DFT results

compound	symmetry	method	result
Sc6PdGa3	P21/m	r2SCAN	average Bader volume of Sc 13.1 Å³; average Bader volume of Pd 31.2 Å³; average Bader volume of Ga 28.9 Å³
K3Cd2SbO6	C2/m	r2SCAN	average Bader volume of K 17.5 Å³; average Bader volume of Cd 15.1 Å³; average Bader volume of Sb 9.5 Å³; average Bader volume of O 14.0 Å³
Sr2Rh3Bi4	Fmmm	r2SCAN+rVV10	abs(m_spin) on Rh (SOC) 0.24 μB; total spin magnetization with SOC 0.76 μB per formula unit
TlLa2NiO6	P21/c	HSE06	theoretical Eg (direct) 2.03 eV; theoretical band gap with SOC 1.53 eV
cristobalite-type PON	I212121	r2SCAN + spin-orbit coupling	magnitude of the valence-band spin splitting 0.00 meV; spin splitting of the conduction band 0.00 meV
Zr2Ti	Cmcm	r2SCAN	400–700 nm absorption cross section per volume of a sphere in water in the small-particle limit 12 μm²/μm³; 700–1350 nm absorption cross section per volume of a sphere in water in the small-particle limit 3.8 μm²/μm³
MgHfZr2N	P4/mmm	r2SCAN	ε2^inter(3 eV) 14; ε2^inter(5 eV) 6.1
Sc4Ge3	I-43d	r2SCAN	average Bader charge of Sc 1.51 e; average Bader charge of Ge -2.02 e
LaScGa3	Cmcm	r2SCAN	average Bader volume of La 23.2 Å³; average Bader volume of Sc 13.7 Å³; average Bader volume of Ga 25.1 Å³
Cs2HgCl4	Pnma	r2SCAN+rVV10	ΔE_hull 17 meV/atom; cohesive energy (E_coh) 2.81 eV/atom; calculated density 4.19 g/cm³; energy of formation including the spin-orbit interaction -1.729 eV/atom
Rb2Te	P63/mmc	r2SCAN+rVV10	electron effective mass in the ab plane 0.24 m0; electron effective mass me* along the c direction 0.30 m0
Y2Pd3Sn5	Cmc21	r2SCAN	Y 4d orbital occupancy per atom 2.1; occupied Y 4d band centre relative to EF -2.88 eV; Pd 4d orbital occupancy per atom 9.3; occupied Pd 4d band centre relative to EF -4.03 eV; Sn 5s orbital occupancy per atom 1.4; occupied Sn 5s band centre relative to EF -7.92 eV